DFT results

- orthorhombic Ca-Pd compound Ca6Pd5 [Immm, No. 71]: r2SCAN modulus of rigidity (G) 22 GPa, tensile modulus 57 GPa
- orthorhombic Fe-Al compound Fe5Al6 [Immm, No. 71], (011) facet: r2SCAN surface formation energy 1.92 J m-2